Relaxed structures from a DFT study of these cases:
- a 2-atom Al cluster on monolayer MoSe2
- a single Al adatom on monolayer MoSe2
- a 3-atom Al cluster on monolayer MoSe2
- a 4-atom Al cluster on monolayer MoSe2
- a 5-atom Al cluster on monolayer MoSe2
- a 6-atom Al cluster on monolayer MoSe2

They can include metastable forms and reference structures, such as a clean host or a free molecule. Learned potentials proposed many of the starting structures, and made any amorphous part.

A slab (Al3Mo16Se32, net moment 1 μB), relaxed in r2SCAN+rVV10:
51
Lattice="13.2152 0 0 6.6076 11.4447 0 0 0 21.8" pbc="T T F"
Se 8.257 0.949 1.983
Se 1.653 0.964 2.005
Se 4.952 0.952 1.99
Se 11.564 0.959 1.992
Se 3.298 3.804 1.981
Se 6.602 3.814 1.983
Se 9.913 3.815 1.995
Se 13.215 3.826 2.031
Se 4.96 6.677 1.98
Se 8.264 6.675 1.989
Se 11.573 6.671 2.028
Se 14.856 6.671 2.029
Se 6.609 9.539 2.003
Se 9.921 9.534 2.004
Se 13.204 9.536 1.982
Se 16.521 9.54 1.981
Mo 9.912 0.001 3.642
Mo 4.953 2.863 3.645
Mo 8.252 2.857 3.641
Mo 3.333 5.7 3.639
Mo 6.609 5.722 3.64
Mo 14.864 8.619 3.643
Mo 13.215 11.441 3.643
Mo 3.307 0.001 3.655
Mo 13.212 0.007 3.656
Mo 1.669 2.866 3.672
Mo 11.548 2.851 3.659
Mo 9.895 5.715 3.656
Mo 13.207 5.721 3.699
Mo 8.264 8.578 3.655
Mo 11.575 8.594 3.672
Mo 18.161 8.578 3.65
Se 1.66 0.943 5.318
Se 11.552 0.938 5.316
Se 4.963 0.957 5.305
Se 8.257 0.954 5.301
Se 3.323 3.819 5.326
Se 6.607 3.814 5.3
Se 9.886 3.802 5.313
Se 4.962 6.67 5.312
Se 8.241 6.674 5.315
Se 11.516 6.692 5.35
Se 14.94 6.719 5.344
Se 6.604 9.534 5.306
Se 9.906 9.548 5.319
Se 16.518 9.545 5.314
Se 13.227 9.551 5.327
Se 13.206 3.766 5.35
Al 13.216 5.726 7.129
Al 15.377 7.056 7.84
Al 13.627 6.229 9.603

A slab (Al3Mo16Se32, net moment 1 μB), relaxed in PBEsol:
51
Lattice="13.0708 0 0 6.5354 11.3196 0 0 0 21.5617" pbc="T T F"
Se 8.168 0.93 1.947
Se 11.44 0.925 1.944
Se 6.52 3.773 1.943
Se 9.797 3.763 1.934
Se 8.149 6.615 1.936
Se 11.443 6.613 1.933
Se 14.721 6.61 1.944
Se 9.796 9.446 1.943
Se 13.081 9.441 1.946
Se 1.636 0.947 1.968
Se 4.901 0.944 1.966
Se 3.267 3.769 1.968
Se 13.076 3.77 1.97
Se 4.9 6.603 1.965
Se 6.535 9.435 1.965
Se 16.34 9.432 1.961
Mo 9.807 0.002 3.621
Mo 13.07 0.004 3.629
Mo 1.648 2.822 3.638
Mo 4.907 2.833 3.63
Mo 8.149 2.824 3.595
Mo 11.42 2.802 3.603
Mo 6.54 5.649 3.617
Mo 9.794 5.666 3.576
Mo 13.086 5.689 3.603
Mo 16.335 5.658 3.628
Mo 4.902 8.49 3.626
Mo 8.18 8.491 3.617
Mo 11.432 8.51 3.595
Mo 14.704 8.486 3.62
Mo 9.803 11.314 3.629
Mo 13.075 11.317 3.622
Se 1.639 0.932 5.298
Se 4.907 0.94 5.289
Se 11.433 0.94 5.293
Se 8.17 0.953 5.282
Se 3.279 3.775 5.298
Se 6.554 3.772 5.293
Se 9.797 3.798 5.26
Se 13.043 3.789 5.256
Se 4.909 6.599 5.284
Se 8.187 6.593 5.286
Se 11.412 6.596 5.26
Se 14.706 6.609 5.293
Se 6.543 9.428 5.285
Se 9.813 9.419 5.292
Se 13.063 9.427 5.282
Se 16.335 9.435 5.287
Al 12.041 4.347 7.609
Al 9.44 4.248 7.755
Al 10.897 6.681 7.766

A slab (Al3Mo16Se32, net moment 1 μB), relaxed in rev-vdW-DF2:
51
Lattice="13.2148 0 0 6.6074 11.4444 0 0 0 21.7994" pbc="T T F"
Se 8.258 0.945 1.982
Se 11.564 0.931 1.968
Se 1.653 0.955 1.992
Se 4.956 0.954 1.994
Se 3.303 3.812 1.992
Se 6.597 3.814 1.977
Se 9.901 3.81 1.973
Se 13.217 3.814 1.995
Se 4.957 6.675 1.994
Se 8.245 6.684 1.976
Se 11.563 6.687 1.973
Se 14.886 6.686 1.968
Se 6.609 9.537 1.994
Se 9.906 9.546 1.977
Se 13.222 9.543 1.981
Se 16.52 9.536 1.992
Mo 11.545 2.824 3.636
Mo 8.238 2.854 3.645
Mo 9.903 5.727 3.636
Mo 13.237 5.757 3.638
Mo 11.559 8.604 3.644
Mo 9.916 0.003 3.66
Mo 13.213 0.004 3.665
Mo 1.667 2.852 3.668
Mo 4.958 2.865 3.666
Mo 6.61 5.713 3.66
Mo 16.515 5.722 3.664
Mo 4.957 8.583 3.664
Mo 8.269 8.585 3.66
Mo 14.867 8.578 3.659
Mo 9.909 11.441 3.665
Mo 13.219 11.442 3.662
Se 1.654 0.948 5.342
Se 11.562 0.948 5.342
Se 4.959 0.952 5.336
Se 8.26 0.957 5.334
Se 3.31 3.816 5.342
Se 6.614 3.812 5.341
Se 9.913 3.824 5.311
Se 13.189 3.829 5.294
Se 4.959 6.672 5.334
Se 8.263 6.673 5.334
Se 11.556 6.67 5.311
Se 14.873 6.68 5.342
Se 6.612 9.536 5.334
Se 9.917 9.533 5.341
Se 13.212 9.534 5.334
Se 16.516 9.538 5.335
Al 12.444 4.249 7.773
Al 9.799 4.148 7.901
Al 11.246 6.606 7.904

A slab (Al3Mo16Se32, net moment 1 μB), relaxed in PBEsol:
51
Lattice="13.0708 0 0 6.5354 11.3196 0 0 0 21.5617" pbc="T T F"
Se 4.898 0.94 1.944
Se 8.169 0.939 1.939
Se 3.262 3.756 1.928
Se 6.532 3.774 1.938
Se 4.912 6.608 1.929
Se 8.174 6.602 1.948
Se 13.054 9.436 1.928
Se 16.347 9.439 1.931
Se 11.438 0.95 1.95
Se 1.633 0.951 1.961
Se 9.806 3.774 1.953
Se 13.07 3.784 1.983
Se 11.446 6.598 1.982
Se 14.69 6.596 1.974
Se 6.535 9.434 1.964
Se 9.81 9.429 1.962
Mo 3.271 0.002 3.617
Mo 13.066 0.008 3.622
Mo 1.649 2.837 3.631
Mo 4.898 2.832 3.603
Mo 8.163 2.826 3.603
Mo 11.425 2.822 3.623
Mo 3.303 5.635 3.586
Mo 6.534 5.661 3.602
Mo 9.789 5.654 3.62
Mo 8.174 8.482 3.621
Mo 11.453 8.5 3.632
Mo 14.698 8.532 3.59
Mo 17.956 8.48 3.615
Mo 13.071 11.314 3.603
Mo 16.339 11.318 3.604
Mo 13.06 5.655 3.658
Se 1.642 0.936 5.286
Se 4.911 0.948 5.272
Se 8.166 0.943 5.268
Se 11.424 0.929 5.286
Se 13.066 3.727 5.32
Se 3.286 3.782 5.29
Se 6.533 3.771 5.267
Se 9.778 3.76 5.282
Se 4.897 6.595 5.286
Se 8.149 6.598 5.285
Se 11.391 6.622 5.319
Se 14.788 6.65 5.264
Se 6.528 9.428 5.275
Se 9.801 9.444 5.286
Se 13.088 9.442 5.296
Se 16.328 9.431 5.289
Al 13.15 5.725 7.099
Al 15.369 7.101 7.713
Al 13.671 6.289 9.57

A slab (Al3Mo16Se32, net moment 1 μB), relaxed in rev-vdW-DF2:
51
Lattice="13.2148 0 0 6.6074 11.4444 0 0 0 21.7994" pbc="T T F"
Se 8.257 0.949 1.97
Se 1.653 0.96 1.991
Se 4.953 0.951 1.978
Se 11.565 0.958 1.978
Se 3.3 3.802 1.961
Se 6.603 3.814 1.969
Se 9.912 3.814 1.98
Se 13.214 3.825 2.01
Se 4.963 6.679 1.962
Se 8.263 6.676 1.975
Se 11.572 6.672 2.009
Se 14.856 6.671 2.01
Se 6.608 9.538 1.993
Se 9.918 9.534 1.991
Se 13.202 9.539 1.962
Se 16.523 9.542 1.965
Mo 9.912 0 3.643
Mo 4.952 2.864 3.644
Mo 8.252 2.857 3.642
Mo 3.338 5.697 3.634
Mo 6.608 5.723 3.642
Mo 14.858 8.624 3.638
Mo 13.216 11.438 3.646
Mo 3.307 0.002 3.658
Mo 13.211 0.008 3.66
Mo 1.668 2.868 3.669
Mo 11.55 2.852 3.658
Mo 9.896 5.716 3.655
Mo 13.204 5.717 3.696
Mo 8.264 8.576 3.659
Mo 11.579 8.594 3.67
Mo 18.157 8.575 3.653
Se 1.66 0.948 5.335
Se 11.551 0.941 5.334
Se 4.963 0.958 5.322
Se 8.257 0.954 5.319
Se 3.321 3.82 5.341
Se 6.606 3.813 5.317
Se 9.889 3.803 5.328
Se 4.958 6.668 5.332
Se 8.242 6.671 5.333
Se 14.94 6.718 5.333
Se 6.602 9.533 5.324
Se 9.909 9.546 5.335
Se 13.227 9.546 5.347
Se 16.513 9.543 5.334
Se 13.208 3.769 5.363
Se 11.518 6.693 5.363
Al 13.261 5.768 7.191
Al 15.5 7.141 7.847
Al 13.707 6.375 9.684

A slab (Al4Mo16Se32), relaxed in r2SCAN+rVV10:
52
Lattice="13.2152 0 0 6.6076 11.4447 0 0 0 21.8" pbc="T T F"
Se 1.649 0.938 1.998
Se 4.956 0.941 1.993
Se 8.268 0.959 2.018
Se 11.562 0.96 2.025
Se 3.305 3.788 1.964
Se 6.629 3.814 1.991
Se 9.915 3.811 2.025
Se 13.203 3.808 2.009
Se 4.98 6.691 1.98
Se 8.266 6.68 2.013
Se 11.548 6.681 1.998
Se 14.844 6.69 1.964
Se 6.613 9.54 2.014
Se 9.905 9.533 2.015
Se 13.204 9.543 1.993
Se 16.53 9.556 1.991
Mo 1.658 2.844 3.643
Mo 4.976 2.858 3.631
Mo 13.203 5.737 3.643
Mo 16.511 5.718 3.571
Mo 14.875 8.602 3.63
Mo 0.001 0.002 3.674
Mo 3.301 0.003 3.663
Mo 8.255 2.863 3.678
Mo 11.559 2.859 3.687
Mo 6.612 5.707 3.655
Mo 9.913 5.723 3.674
Mo 8.256 8.581 3.676
Mo 11.564 8.58 3.663
Mo 18.16 8.594 3.656
Mo 13.211 11.442 3.658
Mo 16.519 11.44 3.677
Se 8.251 0.948 5.327
Se 11.563 0.946 5.337
Se 1.658 0.96 5.325
Se 4.957 0.967 5.311
Se 6.589 3.814 5.326
Se 9.905 3.819 5.338
Se 13.25 3.835 5.311
Se 3.308 3.851 5.281
Se 4.912 6.65 5.286
Se 8.249 6.668 5.327
Se 11.572 6.678 5.325
Se 14.901 6.662 5.281
Se 6.596 9.533 5.327
Se 9.917 9.541 5.325
Se 13.228 9.532 5.311
Se 16.508 9.523 5.326
Al 14.441 4.525 7.709
Al 3.783 3.995 7.829
Al 15.265 7.004 7.827
Al 4.69 6.522 7.872

A slab (Al4Mo16Se32), relaxed in r2SCAN+rVV10:
52
Lattice="13.2152 0 0 6.6076 11.4447 0 0 0 21.8" pbc="T T F"
Se 1.628 0.966 1.964
Se 4.98 0.966 1.964
Se 8.271 0.96 1.995
Se 11.552 0.96 1.994
Se 3.304 3.829 2.01
Se 6.621 3.826 1.998
Se 9.912 3.821 2.012
Se 13.202 3.826 1.998
Se 4.949 6.672 2.023
Se 8.258 6.671 2.012
Se 11.566 6.671 2.012
Se 14.874 6.672 2.022
Se 6.596 9.521 1.99
Se 9.911 9.508 1.982
Se 13.228 9.521 1.99
Se 16.519 9.534 2.014
Mo 3.303 0.008 3.572
Mo 4.974 2.863 3.643
Mo 14.848 2.863 3.643
Mo 6.597 11.428 3.633
Mo 13.226 11.427 3.633
Mo 9.911 0.002 3.661
Mo 8.258 2.862 3.663
Mo 11.565 2.863 3.663
Mo 6.606 5.721 3.673
Mo 9.912 5.726 3.672
Mo 13.216 5.721 3.673
Mo 16.519 5.727 3.687
Mo 4.958 8.585 3.673
Mo 8.243 8.588 3.656
Mo 11.58 8.588 3.656
Mo 14.865 8.585 3.673
Se 1.679 0.932 5.282
Se 4.929 0.932 5.282
Se 8.248 0.947 5.313
Se 11.575 0.947 5.313
Se 3.304 3.773 5.314
Se 6.606 3.808 5.325
Se 9.912 3.812 5.325
Se 13.216 3.808 5.325
Se 4.963 6.682 5.338
Se 8.26 6.687 5.326
Se 11.563 6.687 5.326
Se 14.86 6.681 5.338
Se 16.519 9.544 5.327
Se 6.612 9.552 5.327
Se 9.911 9.591 5.293
Se 13.211 9.552 5.327
Al 3.302 2.38 7.733
Al 1.565 0.431 7.821
Al 5.04 0.433 7.824
Al 9.908 9.83 7.876

A slab (Al4Mo16Se32), relaxed in r2SCAN+rVV10:
52
Lattice="13.2152 0 0 6.6076 11.4447 0 0 0 21.8" pbc="T T F"
Se 1.651 0.954 2.019
Se 4.948 0.956 1.997
Se 8.26 0.964 1.991
Se 11.566 0.958 2.002
Se 3.301 3.807 1.996
Se 6.606 3.814 1.999
Se 9.915 3.815 1.999
Se 13.217 3.806 1.994
Se 4.965 6.672 1.991
Se 8.261 6.679 1.999
Se 11.56 6.674 1.989
Se 14.873 6.66 1.996
Se 6.612 9.538 2.002
Se 9.905 9.543 1.995
Se 13.204 9.55 1.996
Se 16.537 9.547 2.002
Mo 14.862 8.581 3.608
Mo 6.603 0.021 3.655
Mo 9.906 0.026 3.659
Mo 4.95 2.858 3.654
Mo 8.26 2.863 3.656
Mo 11.568 2.863 3.658
Mo 14.864 2.873 3.669
Mo 3.32 5.707 3.655
Mo 6.609 5.722 3.656
Mo 9.91 5.722 3.652
Mo 13.213 5.7 3.653
Mo 4.976 8.565 3.659
Mo 8.264 8.587 3.659
Mo 11.543 8.592 3.653
Mo 9.92 11.437 3.669
Mo 19.815 11.44 3.666
Se 1.651 0.954 5.322
Se 4.957 0.958 5.33
Se 8.252 0.966 5.323
Se 11.564 0.966 5.323
Se 3.308 3.814 5.33
Se 6.607 3.815 5.313
Se 9.91 3.819 5.314
Se 13.213 3.819 5.331
Se 4.963 6.664 5.323
Se 8.263 6.673 5.315
Se 11.557 6.672 5.311
Se 14.861 6.651 5.309
Se 6.618 9.532 5.324
Se 9.914 9.534 5.331
Se 13.191 9.544 5.307
Se 16.521 9.538 5.28
Al 15.355 8.845 7.44
Al 14.799 6.206 7.845
Al 12.79 9.692 7.847
Al 14.269 8.232 9.591

A slab (Al4Mo16Se32), relaxed in PBEsol:
52
Lattice="13.0708 0 0 6.5354 11.3196 0 0 0 21.5617" pbc="T T F"
Se 1.605 0.96 1.911
Se 4.93 0.96 1.911
Se 6.519 9.417 1.942
Se 9.803 9.396 1.923
Se 13.087 9.417 1.942
Se 8.183 0.951 1.95
Se 11.423 0.951 1.95
Se 3.268 3.79 1.965
Se 6.547 3.784 1.955
Se 9.803 3.776 1.968
Se 13.059 3.784 1.955
Se 4.895 6.602 1.981
Se 8.166 6.592 1.964
Se 11.44 6.593 1.965
Se 14.711 6.602 1.981
Se 16.338 9.429 1.975
Mo 3.268 0.004 3.517
Mo 9.803 0.004 3.626
Mo 4.916 2.83 3.604
Mo 8.165 2.83 3.626
Mo 11.441 2.83 3.626
Mo 14.69 2.83 3.604
Mo 6.533 5.658 3.636
Mo 9.803 5.662 3.632
Mo 13.073 5.658 3.636
Mo 16.338 5.665 3.65
Mo 4.906 8.493 3.639
Mo 8.153 8.494 3.609
Mo 11.453 8.494 3.609
Mo 14.7 8.493 3.639
Mo 6.527 11.304 3.59
Mo 13.079 11.304 3.59
Se 1.674 0.913 5.242
Se 4.862 0.913 5.242
Se 9.803 9.49 5.244
Se 8.152 0.935 5.282
Se 11.454 0.935 5.282
Se 3.268 3.732 5.284
Se 6.531 3.763 5.293
Se 9.803 3.769 5.293
Se 13.076 3.763 5.293
Se 4.909 6.61 5.307
Se 8.171 6.619 5.291
Se 11.435 6.618 5.291
Se 14.697 6.61 5.307
Se 16.339 9.442 5.298
Se 6.553 9.454 5.297
Se 13.054 9.454 5.297
Al 3.267 2.216 7.614
Al 1.503 0.282 7.754
Al 5.031 0.282 7.754
Al 9.803 9.574 7.822

A slab (Al4Mo16Se32), relaxed in rev-vdW-DF2:
52
Lattice="13.2148 0 0 6.6074 11.4444 0 0 0 21.7994" pbc="T T F"
Se 1.624 0.966 1.948
Se 4.983 0.966 1.948
Se 8.269 0.959 1.981
Se 11.553 0.959 1.981
Se 3.304 3.827 1.993
Se 6.619 3.825 1.983
Se 9.911 3.82 1.996
Se 13.203 3.825 1.982
Se 4.951 6.674 2.006
Se 8.257 6.67 1.996
Se 11.565 6.67 1.996
Se 14.871 6.674 2.006
Se 6.594 9.523 1.975
Se 9.911 9.506 1.964
Se 13.228 9.523 1.975
Se 16.519 9.532 2.001
Mo 3.304 0.009 3.571
Mo 4.974 2.862 3.643
Mo 14.848 2.862 3.643
Mo 6.598 11.427 3.636
Mo 13.224 11.427 3.636
Mo 9.911 0.003 3.662
Mo 8.256 2.863 3.663
Mo 11.566 2.862 3.663
Mo 6.605 5.72 3.674
Mo 9.911 5.725 3.671
Mo 13.217 5.72 3.674
Mo 16.519 5.729 3.683
Mo 4.959 8.584 3.674
Mo 8.241 8.588 3.654
Mo 11.581 8.588 3.655
Mo 14.863 8.584 3.674
Se 1.684 0.932 5.297
Se 4.923 0.932 5.297
Se 8.249 0.948 5.329
Se 11.573 0.948 5.329
Se 3.304 3.78 5.325
Se 6.606 3.806 5.34
Se 9.911 3.811 5.341
Se 13.217 3.807 5.34
Se 8.26 6.687 5.34
Se 11.563 6.687 5.34
Se 16.518 9.544 5.343
Se 6.615 9.551 5.346
Se 9.911 9.592 5.301
Se 13.208 9.551 5.346
Se 4.961 6.68 5.353
Se 14.861 6.68 5.353
Al 3.304 2.356 7.792
Al 1.496 0.407 7.886
Al 5.111 0.406 7.886
Al 9.912 9.808 7.937

A slab (Al4Mo16Se32), relaxed in PBEsol:
52
Lattice="13.0708 0 0 6.5354 11.3196 0 0 0 21.5617" pbc="T T F"
Se 4.893 0.942 1.945
Se 8.173 0.947 1.942
Se 3.262 3.765 1.944
Se 6.531 3.771 1.942
Se 9.809 3.775 1.943
Se 13.073 3.768 1.941
Se 4.907 6.605 1.941
Se 8.174 6.607 1.942
Se 11.432 6.601 1.926
Se 9.8 9.437 1.941
Se 1.639 0.946 1.976
Se 11.436 0.942 1.951
Se 14.709 6.605 1.974
Se 6.533 9.433 1.951
Se 13.075 9.436 1.974
Se 16.34 9.434 1.972
Mo 6.528 0.03 3.613
Mo 9.801 0.019 3.622
Mo 4.895 2.826 3.607
Mo 8.169 2.833 3.604
Mo 11.441 2.83 3.608
Mo 14.703 2.849 3.63
Mo 3.29 5.637 3.612
Mo 13.053 5.643 3.61
Mo 6.538 5.658 3.604
Mo 9.806 5.662 3.604
Mo 4.916 8.479 3.622
Mo 8.171 8.493 3.608
Mo 11.414 8.484 3.61
Mo 14.709 8.492 3.623
Mo 9.818 11.309 3.63
Mo 19.597 11.315 3.622
Se 1.635 0.944 5.281
Se 4.902 0.953 5.301
Se 8.164 0.965 5.283
Se 11.442 0.959 5.287
Se 3.276 3.769 5.301
Se 6.537 3.774 5.269
Se 9.8 3.776 5.269
Se 13.061 3.78 5.3
Se 14.701 6.523 5.285
Se 4.918 6.588 5.283
Se 8.17 6.599 5.269
Se 11.428 6.599 5.289
Se 6.552 9.429 5.287
Se 9.804 9.421 5.299
Se 13.001 9.469 5.286
Se 16.383 9.459 5.29
Al 14.741 8.504 7.104
Al 14.319 5.847 7.767
Al 12.215 9.431 7.767
Al 13.829 7.971 9.395

A slab (Al4Mo16Se32), relaxed in rev-vdW-DF2:
52
Lattice="13.2148 0 0 6.6074 11.4444 0 0 0 21.7994" pbc="T T F"
Se 1.653 0.954 2.006
Se 4.945 0.957 1.979
Se 8.262 0.964 1.975
Se 11.567 0.956 1.988
Se 3.302 3.804 1.979
Se 6.604 3.812 1.985
Se 9.915 3.817 1.985
Se 13.215 3.806 1.978
Se 4.965 6.673 1.975
Se 8.264 6.679 1.985
Se 11.557 6.672 1.97
Se 14.871 6.66 1.978
Se 6.611 9.539 1.988
Se 9.904 9.542 1.979
Se 13.204 9.548 1.978
Se 16.536 9.547 1.986
Mo 6.602 0.023 3.65
Mo 3.321 5.706 3.65
Mo 14.863 8.581 3.613
Mo 9.906 0.024 3.659
Mo 4.949 2.857 3.656
Mo 8.259 2.863 3.656
Mo 11.567 2.862 3.659
Mo 14.864 2.874 3.67
Mo 6.609 5.722 3.655
Mo 9.913 5.723 3.656
Mo 13.208 5.705 3.65
Mo 4.974 8.566 3.66
Mo 8.262 8.586 3.659
Mo 11.545 8.586 3.65
Mo 9.921 11.436 3.67
Mo 19.814 11.44 3.669
Se 1.654 0.955 5.338
Se 4.96 0.955 5.346
Se 8.251 0.965 5.337
Se 11.563 0.965 5.341
Se 3.307 3.818 5.346
Se 6.607 3.815 5.328
Se 9.91 3.817 5.331
Se 13.212 3.822 5.347
Se 4.962 6.662 5.337
Se 8.26 6.673 5.331
Se 11.561 6.675 5.332
Se 14.86 6.651 5.317
Se 6.617 9.531 5.341
Se 9.916 9.53 5.347
Se 13.19 9.544 5.317
Se 16.521 9.539 5.297
Al 15.251 8.797 7.471
Al 14.739 6.079 7.894
Al 12.641 9.717 7.898
Al 14.179 8.181 9.648

A slab (Al5Mo16Se32, net moment 1 μB), relaxed in r2SCAN+rVV10:
53
Lattice="13.2152 0 0 6.6076 11.4447 0 0 0 21.8" pbc="T T F"
Se 1.666 0.958 1.959
Se 4.979 0.955 1.979
Se 8.26 0.951 2.007
Se 11.546 0.953 1.991
Se 3.322 3.835 1.974
Se 6.618 3.821 2.006
Se 9.901 3.829 2.001
Se 13.205 3.837 1.997
Se 4.957 6.679 2.006
Se 8.266 6.668 2.007
Se 11.563 6.675 2.028
Se 14.854 6.677 2.019
Se 6.602 9.521 1.985
Se 9.919 9.517 2.01
Se 13.211 9.525 2.019
Se 16.503 9.528 1.997
Mo 3.325 0.009 3.625
Mo 1.67 2.88 3.612
Mo 4.954 2.86 3.643
Mo 11.545 2.873 3.647
Mo 6.615 11.441 3.613
Mo 8.265 2.863 3.666
Mo 3.304 5.719 3.659
Mo 6.612 5.727 3.666
Mo 9.906 5.717 3.679
Mo 13.212 5.722 3.686
Mo 8.248 8.568 3.661
Mo 11.566 8.576 3.683
Mo 14.867 8.582 3.674
Mo 18.151 8.59 3.654
Mo 13.212 11.444 3.661
Mo 16.51 11.421 3.657
Se 1.668 0.969 5.234
Se 8.258 0.95 5.318
Se 4.956 0.961 5.31
Se 11.581 0.953 5.29
Se 3.309 3.811 5.307
Se 6.6 3.811 5.314
Se 9.905 3.812 5.337
Se 13.224 3.785 5.311
Se 4.952 6.679 5.317
Se 8.254 6.668 5.341
Se 14.875 6.673 5.334
Se 13.219 9.542 5.335
Se 16.517 9.533 5.338
Se 6.606 9.563 5.306
Se 9.892 9.557 5.321
Se 11.559 6.67 5.352
Al 1.512 0.965 7.725
Al 12.004 0.876 7.863
Al 6.644 10.029 7.886
Al 13.262 3.23 8.045
Al 9.238 10.025 7.956

A slab (Al5Mo16Se32, net moment 1 μB), relaxed in r2SCAN+rVV10:
53
Lattice="13.2152 0 0 6.6076 11.4447 0 0 0 21.8" pbc="T T F"
Se 4.958 0.949 1.996
Se 8.264 0.948 1.999
Se 1.654 0.951 1.999
Se 11.566 0.954 2.01
Se 3.303 3.814 1.996
Se 6.602 3.814 1.987
Se 9.917 3.803 1.998
Se 13.218 3.808 1.995
Se 4.953 6.68 2.005
Se 8.242 6.688 1.984
Se 11.577 6.68 2.002
Se 14.873 6.677 2.002
Se 6.606 9.541 2.012
Se 9.906 9.54 1.986
Se 13.224 9.54 1.995
Se 16.522 9.54 2.015
Mo 1.656 2.854 3.65
Mo 4.955 2.858 3.649
Mo 8.241 2.858 3.644
Mo 9.888 5.731 3.62
Mo 11.554 8.61 3.643
Mo 0.005 0.006 3.665
Mo 9.911 0.006 3.668
Mo 11.578 2.859 3.665
Mo 3.304 5.718 3.66
Mo 6.605 5.714 3.653
Mo 13.232 5.702 3.654
Mo 4.958 8.582 3.668
Mo 8.267 8.586 3.66
Mo 14.863 8.582 3.663
Mo 9.912 11.439 3.651
Mo 13.216 11.443 3.656
Se 1.664 0.952 5.318
Se 4.955 0.953 5.309
Se 8.253 0.96 5.32
Se 11.568 0.957 5.331
Se 3.308 3.809 5.312
Se 6.604 3.81 5.316
Se 9.901 3.836 5.312
Se 13.211 3.821 5.336
Se 4.957 6.669 5.321
Se 8.262 6.668 5.315
Se 11.548 6.677 5.292
Se 14.872 6.671 5.319
Se 6.614 9.54 5.324
Se 9.916 9.536 5.325
Se 13.209 9.54 5.316
Se 16.517 9.538 5.321
Al 11.641 4.454 7.704
Al 8.931 4.013 7.828
Al 10.912 7.213 7.773
Al 8.299 6.64 7.996
Al 10.303 5.503 9.618

A slab (Al5Mo16Se32, net moment 1 μB), relaxed in r2SCAN+rVV10:
53
Lattice="13.2152 0 0 6.6076 11.4447 0 0 0 21.8" pbc="T T F"
Se 1.659 0.96 1.995
Se 4.952 0.961 1.998
Se 8.256 0.963 1.999
Se 11.57 0.963 2.002
Se 3.307 3.817 2.016
Se 6.61 3.817 2.011
Se 9.908 3.821 1.995
Se 13.219 3.818 2.003
Se 4.958 6.671 2.011
Se 8.258 6.679 1.998
Se 11.562 6.675 1.995
Se 14.871 6.67 2.004
Se 6.608 9.533 1.985
Se 9.909 9.542 1.995
Se 13.21 9.533 1.983
Se 16.521 9.521 1.981
Mo 9.908 5.73 3.65
Mo 11.562 8.584 3.648
Mo 14.859 8.587 3.648
Mo 6.623 11.427 3.641
Mo 13.203 11.428 3.642
Mo 16.516 11.418 3.626
Mo 3.303 0.002 3.656
Mo 4.961 2.858 3.669
Mo 8.267 2.875 3.665
Mo 11.554 2.884 3.655
Mo 14.864 2.858 3.664
Mo 3.305 5.724 3.669
Mo 6.616 5.725 3.665
Mo 13.211 5.724 3.659
Mo 4.96 8.588 3.656
Mo 8.255 8.586 3.65
Se 1.649 0.946 5.317
Se 4.959 0.944 5.319
Se 8.269 0.934 5.31
Se 11.553 0.94 5.306
Se 3.303 3.813 5.322
Se 6.613 3.818 5.331
Se 9.916 3.809 5.336
Se 13.213 3.821 5.32
Se 4.962 6.682 5.324
Se 8.264 6.688 5.318
Se 11.562 6.684 5.312
Se 14.862 6.683 5.32
Se 6.606 9.543 5.321
Se 9.911 9.537 5.309
Se 13.212 9.536 5.316
Se 16.513 9.537 5.316
Al 9.894 2.069 7.676
Al 8.011 0.07 7.814
Al 18.383 11.388 7.768
Al 16.449 9.542 8.001
Al 9.972 0.385 9.587

A slab (Al5Mo16Se32, net moment 1 μB), relaxed in r2SCAN+rVV10:
53
Lattice="13.2152 0 0 6.6076 11.4447 0 0 0 21.8" pbc="T T F"
Se 1.659 0.955 2.002
Se 4.952 0.956 2.004
Se 8.24 0.965 1.978
Se 11.576 0.963 2
Se 3.306 3.816 2.016
Se 6.602 3.821 2.004
Se 9.914 3.824 1.987
Se 13.219 3.82 2.003
Se 4.958 6.67 2.005
Se 8.257 6.675 2.004
Se 11.562 6.674 2.003
Se 14.87 6.673 2.004
Se 6.616 9.53 1.986
Se 9.909 9.537 2.003
Se 13.214 9.537 2.003
Se 16.523 9.515 1.979
Mo 8.267 2.874 3.648
Mo 16.498 11.433 3.598
Mo 6.601 0.006 3.654
Mo 4.959 2.857 3.668
Mo 11.553 2.891 3.654
Mo 14.862 2.859 3.665
Mo 6.61 5.723 3.664
Mo 9.906 5.72 3.658
Mo 13.216 5.725 3.662
Mo 16.518 5.728 3.668
Mo 4.971 8.584 3.652
Mo 8.255 8.58 3.658
Mo 11.556 8.579 3.656
Mo 14.871 8.576 3.655
Mo 6.627 11.42 3.651
Mo 9.911 11.444 3.663
Se 1.65 0.947 5.321
Se 11.546 0.942 5.265
Se 4.954 0.951 5.328
Se 8.269 0.96 5.303
Se 3.304 3.815 5.322
Se 6.619 3.809 5.326
Se 9.905 3.817 5.33
Se 13.212 3.822 5.321
Se 4.958 6.687 5.327
Se 8.262 6.676 5.321
Se 11.559 6.674 5.317
Se 14.865 6.68 5.329
Se 6.608 9.532 5.327
Se 9.909 9.533 5.317
Se 13.219 9.537 5.313
Se 16.526 9.547 5.313
Al 11.38 0.602 7.782
Al 8.619 1.516 7.855
Al 17.203 9.442 7.896
Al 14.656 10.247 7.949
Al 9.774 0.017 9.625
